Computed values

Formula, Symmetry, System, Theory, Remark, Result, experiment
Ba2SSe, "I4_1/amd, tetragonal", -, DFT-HSE06, -, high-frequency relative permittivity 4.49; optical index n 2.12; double refraction 0.001; R (below Eg) 0.129; electronic polarizability 17.6 Å³ per formula unit, -
Ag3BiS3, R3c, electrons, r2SCAN+SOC, "The undoped crystal's own electrons and holes change the coefficient by 10 μV/K or more up to 10¹⁹ per cm³ at 900 K, and the second set's often at heavier doping and lower temperature too. Those values hang on the gap, and on giving electrons and holes the same relaxation time. r2SCAN usually makes a gap too narrow. HSE06 gives these bands a gap of 1.28 eV", "Seebeck coefficient (1e+18 cm⁻³ doping, 600 K) -617 μV K⁻¹; Seebeck coefficient (1e+19 cm⁻³ doping, 600 K) -422 μV K⁻¹; Seebeck coefficient (1e+20 cm⁻³ doping, 600 K) -229 μV K⁻¹; Seebeck coefficient (1e+21 cm⁻³ doping, 600 K) -73 μV K⁻¹", -
Ge2K2O7Pb2, "P-3, trigonal", conduction-band electrons, HSE06+SOC, -, "Seebeck coefficient (1e+18 cm⁻³ doping, 600 K) -587 μV K⁻¹; Seebeck coefficient (1e+19 cm⁻³ doping, 600 K) -390 μV K⁻¹; Seebeck coefficient (1e+20 cm⁻³ doping, 600 K) -203 μV K⁻¹; Seebeck coefficient (1e+21 cm⁻³ doping, 600 K) -79 μV K⁻¹", -
LiZrNiGa, F-43m, -, DFT-r2SCAN, -, average on-site harmonic force constant for lithium 75 N/m; average on-site harmonic force constant for zirconium 199 N/m; average on-site harmonic force constant for nickel 118 N/m; average on-site harmonic force constant for gallium 122 N/m, -
monoclinic H2O4PRb, "P2_1/m, monoclinic", conduction-band electrons, r2SCAN+SOC, -, "Seebeck coefficient (1e+18 cm⁻³ doping, 900 K) -546 μV K⁻¹; Seebeck coefficient (1e+19 cm⁻³ doping, 900 K) -349 μV K⁻¹; Seebeck coefficient (1e+20 cm⁻³ doping, 900 K) -165 μV K⁻¹", -
Au2CuInO6, "C2/c, monoclinic", -, r2SCAN+SOC, "The undoped crystal's own electrons and holes change the coefficient by 10 μV/K or more up to 10¹⁹ per cm³ at 600 K and up to 10²⁰ at 900 K, and the second set's often at heavier doping and lower temperature too. Those values, of which some even have their sign reversed, hang on the gap, and on giving electrons and holes the same relaxation time. r2SCAN usually makes a gap too narrow. HSE06 gives these bands a gap of 1.81 eV; The holes are so heavy that they may hop rather than move in bands, which the calculation assumes", intrinsic σ/τ along the most conductive axis at 600 K 0.025 ×10¹⁸ per Ω m s; intrinsic σ/τ along the most conductive axis at 900 K 0.35 ×10¹⁸ per Ω m s; second-largest eigenvalue of the σ/τ tensor at zero doping and 600 K 0.022 ×10¹⁸ per Ω m s; second-largest eigenvalue of the σ/τ tensor at zero doping and 900 K 0.28 ×10¹⁸ per Ω m s; smallest eigenvalue of the σ/τ tensor at zero doping and 600 K 0.0055 ×10¹⁸ per Ω m s; smallest eigenvalue of the σ/τ tensor at zero doping and 900 K 0.085 ×10¹⁸ per Ω m s, -
RbTbZnTe3, Cmcm, at 300 K, r2SCAN+rVV10, -, "median phonon group velocity (heat-carrying modes, minimum-κ direction) 0.90 km/s; τ_median of heat carriers along the axis of smallest κ 16 ps", -
ThGeO4, I41/amd, at 300 K, DFT-r2SCAN, -, cubic-to-harmonic force ratio in percent at classical thermal displacements 14; four-phonon share of heat-carrying phonon scattering in per cent 4; off-diagonal contribution to lattice thermal conductivity in percent 3, -
cubic F6K2NaY, -, conduction-band electrons, HSE06+SOC, -, (S²σ/τ)_max at T = 300 K 3.1 ×10¹⁰ W/(m K² s); (S²σ/τ)_max at T = 600 K 8.8 ×10¹⁰ W/(m K² s); (S²σ/τ)_max at T = 900 K 16 ×10¹⁰ W/(m K² s), -
Ag2F2O5P2, "C2/c, monoclinic", -, r2SCAN and r2SCAN+rVV10, -, wavenumber of the highest-lying longitudinal polar phonon 1294 cm⁻¹, -
Rh3InSnSe2, R-3m, electrons, r2SCAN+SOC, "The undoped crystal's own electrons and holes change the coefficient by 10 μV/K or more up to 10²¹ per cm³ at 300 K, up to 10²¹ at 600 K and up to 10²¹ at 900 K, and the second set's often at heavier doping and lower temperature too. Those values hang on the overlap, and on giving electrons and holes the same relaxation time. r2SCAN can close a real gap. HSE06 gives these bands no gap", "Seebeck coefficient (1e+18 cm⁻³ doping, 300 K) -17 μV K⁻¹; Seebeck coefficient (1e+19 cm⁻³ doping, 300 K) -17 μV K⁻¹; Seebeck coefficient (1e+20 cm⁻³ doping, 300 K) -19 μV K⁻¹; Seebeck coefficient (1e+21 cm⁻³ doping, 300 K) -25 μV K⁻¹", -
Ca2MgSb2, "Cmc2_1, orthorhombic", -, r2SCAN+rVV10 and r2SCAN, -, Fröhlich polaron constant α of conduction electrons 0.747; electron polaron binding energy 18 meV; electron polaron effective mass 0.36 m_0; hole Fröhlich parameter αh 0.750; Eb (hole polaron) 19 meV; polaron mass for holes 0.42 m_0, -
LiZnPSe4, I-4, at 300 K, r2SCAN+rVV10, -, lattice component of thermal conductivity (κl) 2.6 W/(m K); lattice thermal conductivity κl in the absence of isotopic disorder 2.6 W/(m K); κL at 100 nm grain size 1.7 W/(m K); thermal diffusivity α (lattice only) 1.7 mm²/s; volumetric specific heat at constant volume 1.54 MJ/(m³ K); anharmonic phonon linewidth as a percentage of phonon frequency (weighted by heat capacity) 2.4, -
As2CaPd2, "I4/mmm, tetragonal", -, DFT-r2SCAN, -, pressure coefficient of the highest-frequency mode 7.5 cm-1/GPa; mode Grüneisen parameter γ of the highest optical phonon 2.99; γ_min for phonon modes with ω ≥ 50 cm-1 1.96; K 97 GPa, -
Y3CuSiSe7, P63, at 600 K, DFT-r2SCAN, -, ω at 50% κph accumulation (100 nm grains) 38 cm⁻¹; ω at 90% κph accumulation (100 nm grains) 123 cm⁻¹, -
olivine GeMn2O4, -, 600 K, r2SCAN+U, -, "κph ∥ a 1.3 W/(m K); κL,b 2.4 W/(m K); κL along c 2.5 W/(m K)", -
Cu2GeSe3, "Cc, monoclinic", positive charge carriers (holes), r2SCAN+SOC, "The undoped crystal's own electrons and holes change the coefficient by 10 μV/K or more up to 10¹⁹ per cm³ at 300 K, up to 10²⁰ at 600 K and up to 10²⁰ at 900 K, and the second set's often at heavier doping and lower temperature too. Those values, of which some even have their sign reversed, hang on the gap, and on giving electrons and holes the same relaxation time. r2SCAN usually makes a gap too narrow. HSE06 gives these bands a gap of 0.42 eV", "Seebeck coefficient (1e+18 cm⁻³ doping, 900 K) -24 μV K⁻¹; Seebeck coefficient (1e+19 cm⁻³ doping, 900 K) -10 μV K⁻¹; Seebeck coefficient (1e+20 cm⁻³ doping, 900 K) 110 μV K⁻¹; Seebeck coefficient (1e+21 cm⁻³ doping, 900 K) 131 μV K⁻¹", -
NdO6Sr2Ta, "P2_1/c, monoclinic", -, DFT-r2SCAN, -, static k value 30, "SrNd0.5Ta0.5O3 (alloy): static permittivity = 32 (ceramic, microwave frequency)"
GaLi3O5Si, "Pna2_1, orthorhombic", 300 K, DFT-r2SCAN, -, median mean free path of heat-carrying phonons 76 nm; thermal-conductivity-weighted median phonon group velocity 3.6 km/s; median τph (heat carriers) 20 ps, -
AgCuO2, C2/m, -, r2SCAN+SOC, "The undoped crystal's own electrons and holes change the coefficient by 10 μV/K or more up to 10²⁰ per cm³ at 300 K, up to 10²¹ at 600 K and up to 10²¹ at 900 K, and the second set's often at heavier doping and lower temperature too. Those values, of which some even have their sign reversed, hang on the overlap, and on giving electrons and holes the same relaxation time. r2SCAN can close a real gap. HSE06 gives these bands a gap of 0.83 eV", Seebeck coefficient α at 300 K without doping -21 μV K⁻¹; Seebeck coefficient α at 600 K without doping -20 μV K⁻¹; Seebeck coefficient α at 900 K without doping -21 μV K⁻¹, -
AlP3Si, "Pnma, orthorhombic", conduction-band electrons, r2SCAN+SOC, "The undoped crystal's own electrons and holes change the coefficient by 10 μV/K or more up to 10¹⁸ per cm³ at 600 K and up to 10¹⁹ at 900 K, and the second set's often at heavier doping and lower temperature too. Those values hang on the gap, and on giving electrons and holes the same relaxation time. r2SCAN usually makes a gap too narrow. HSE06 gives these bands a gap of 0.87 eV", "Seebeck coefficient (1e+18 cm⁻³ doping, 900 K) -112 μV K⁻¹; Seebeck coefficient (1e+19 cm⁻³ doping, 900 K) -299 μV K⁻¹; Seebeck coefficient (1e+20 cm⁻³ doping, 900 K) -173 μV K⁻¹", -
Zr2WO4(PO4)2, Pbcn, -, DFT-HSE06, -, high-frequency relative permittivity 2.90; optical index n 1.70; double refraction 0.038; R (below Eg) 0.067; electronic polarizability 24.9 Å³ per formula unit, -
CeHf3O8, "P-1, triclinic", -, DFT-r2SCAN, -, max. phonon frequency 743 cm⁻¹; highest LO phonon frequency at Γ 742 cm⁻¹; ⟨ωph⟩ 343 cm⁻¹; Debye temperature from the mean phonon frequency 657 K; largest phonon band gap 0 cm⁻¹; zero-point energy 63.7 meV per atom, -
Y4N2Te2S, C2/m, -, DFT-r2SCAN, -, wavenumber of the highest-lying longitudinal polar phonon 671 cm⁻¹, -